AlCsTe₂ [I4̄2d, #122]; the study of doping limits (r²SCAN+rVV10, against HSE06's band edges); Fermi-level limit for hole doping, measured upward from the top of the valence band -0.26 eV; n-type Fermi-level limit below EC 0.63 eV
ordered In₀.₈₇₅Al₀.₁₂₅As [C2, #5]; the study of doping limits (r²SCAN+rVV10, against HSE06's band edges); Fermi-level limit for hole doping, measured upward from the top of the valence band -0.43 eV; n-type Fermi-level limit below EC -0.99 eV